r2SCAN+rVV10 predicts that the etch step (*O)3SiH + HCl(g) → (*O)2SiHCl + *OH (HCl breaking the Si-O back bond) on α-cristobalite SiO2(101) with 4.9 Si-H per nm² (1.63 nm² cell) (remark: this method missed its lab check on barriers) has an E$_{act}$ (adsorbed reactants → TS) of 1.33 eV, an E(TS) − E(separated reactants) of 1.06 eV, a reverse barrier of 0.38 eV and a ΔE‡_overall (maximum of E$_{j}$ − E$_{i}$ with state j after state i) of 1.33 eV.
DFT (r2SCAN) gives an O atom (bonded to 1 Ga and 3 Zn; to 2 Ga and 2 Zn without the defect; 2.49 Å from the defect) at an O vacancy holding one H (charge -1; as H on metal; the missing O was bonded to 2 Ga and 2 Zn; nearest metals Zn at 1.3 Å, Zn at 1.6 Å, Ga at 2.3 Å, In at 2.8 Å and Ga at 3.2 Å) in InGaZnO$_{4}$ (amorphous, quench rate = 3 K/ps) (remark: such values missed their lab check; a learned potential made the glass; it may ionize in a larger cell; metals trap two of the electrons, and in HSE06 such forms are almost never as stable as charge +1) an oxygen-17 quadrupolar coupling C_Q of 3.39 MHz and a quadrupole asymmetry parameter η of 0.44.
r2SCAN+rVV10 gives Ti(OMe)4 adsorbed on hydroxylated monoclinic HfO2(-111), with 2.3 terminal OH and 2.3 bridging OH per nm² (coverage 0.76 per nm², intact) (remark: a bond of the surface opens) a total Bader charge summed over the adsorbate atoms, net of nuclear charge of -0.04 e and a VL shift upon adsorption of -1.25 eV.
PBEsol ΔSCF on r2SCAN+rVV10 geometries predicts that a Xe atom (bonded to Ti of the surface) of reacted XeF2 (split into Xe (on Ti) and 2 × F (on Ti)) on bare TiN(100) (coverage 0.86 per nm²) (remark: not checked against measurements; other products may be lower; the hole is probably overscreened in this small cell) has an E$_{B}$(Xe 3d5/2) + Φ(adsorbate-free surface) − E$_{B}$(Xe 3d5/2 of Xe bonded to 2 F in gas-phase XeF$_{2}$) of -5.38 eV.
rev-vdW-DF2//r2SCAN+rVV10 gives the reaction [C2H5S]* + Hf(NMe2)4 → NMe2* + [C2H5S]Hf(NMe2)3 (Hf(NMe2)4 = tetrakis(dimethylamido)hafnium) at a full inhibitor layer of diethyl sulfide (bound by Et2S → C2H5S* + C2H5*; 2.5 per nm²), less one molecule per cell, on clean Ru(0001) (1.57 nm² cell) (remark: not checked against measurements) a ΔE$_{rxn}$ (separated reactants → separated products) of 1.29 eV.
r2SCAN + Landauer transport predicts that the hcp Ru(0001) / Al2Mo-terminated R-3c Al5Mo(0001) junction (listed from the bottom up, matched at 3:1 surface cells, strained by up to 2.3%, close-packed rows parallel) (remark: this method missed its lab check on sharp joins of pure metals; an idealized interface; may not be converged) has a RA product of 8.19 fΩ m², an average probability that an electron coming from the lower Ru is reflected of 93.9 %, an average reflection probability of electrons arriving from the overlying Al$_{5}$Mo of 72.5 % and a Landauer conductance divided by cross-sectional area of 0.1015 ×10¹⁵ S/m².
r2SCAN-D4//ωB97X-D3(BJ) predicts that the gas-phase dissociative ionization e⁻ + NEt → CH3CHN⁺ (rearranged) + H + 2 e⁻ (parent molecule: ethylnitrene) (remark: not checked against measurements) has an E$_{th}$ (thermochemical, 0 K) of 7.93 eV.
HSE06-D3(BJ)//r2SCAN+rVV10 gives the etch step (*Si)2(*SiH)SiF + HF(g) → (*Si)2SiF2 + *SiH2 (HF breaking the Si-Si dimer bond; biaxially strained by +2%) on hydrogen-passivated Si(100)-2×1 surface with one hydrogen atom on each dimer atom (1.23 nm² cell) (remark: its k-points omit Γ, so the gap may be too wide) a calculated gap between the highest occupied and lowest unoccupied levels of the thin slab before reaction, including surface states of 2.05 eV, a pre-reaction highest occupied energy level of the slab with respect to vacuum of -5.87 eV, a pre-reaction lowest unoccupied energy level of the slab with respect to vacuum of -3.83 eV, a calculated electronic gap of the thin slab model at the TS geometry, counting surface states of 2.08 eV and a calculated HOMO–LUMO gap of the thin slab with the reaction products adsorbed, including surface states of 2.11 eV.
optB88-vdW//rev-vdW-DF2 gives the step in which adsorbed CH$_{3}$C(CH$_{2}$)N and adsorbed O react to give adsorbed CH$_{3}$C(CH)N and adsorbed OH on Mo(321) (remark: not checked against measurements) an energy change of the surface reaction, each species adsorbed on its own of 0.17 eV.
DFT (r2SCAN) gives diffusion of the Si self-interstitial along the (011) twin boundary in C54 TiSi2 (with a the shortest axis and c the longest) (remark: not checked against measurements) a segregation energy referenced to the identical defect in bulk TiSi$_{2}$ (negative values favor segregation) of -1.12 eV.
rev-vdW-DF2 predicts that a 5-layer stack of MoS2 in AbA BcB CbC AcA CbC stacking (sites lettered from the bottom, anions in capitals) (remark: not checked against measurements) has a vdW gap d$_{vdW}$ between layers 1 and 2 from the bottom (atomic plane to atomic plane) of 3.018 Å, a vdW gap d$_{vdW}$ between layers 2 and 3 from the bottom (atomic plane to atomic plane) of 3.040 Å, a vdW gap d$_{vdW}$ between layers 3 and 4 from the bottom (atomic plane to atomic plane) of 3.018 Å and a vdW gap d$_{vdW}$ between layers 4 and 5 from the bottom (atomic plane to atomic plane) of 3.019 Å.
r2SCAN-D4//ωB97X-D3(BJ) gives the gas-phase dissociative electron attachment e⁻ + Sn(dmamp)2 → Sn(dmamp)⁻ (rearranged) + dmamp (dmamp: 1-dimethylamino-2-methyl-2-propoxo) (remark: not checked against measurements) an E$_{th}$ (thermochemical, 0 K) of 3.10 eV.
ωB97X-D3(BJ) predicts that gaseous Mg(SH)⁺ (singlet, cation of: (sulfanyl)magnesium) has a net Hirshfeld charge on the Mg atom of 1.09 e and a Hirshfeld charge on the SH ligand of -0.09 e.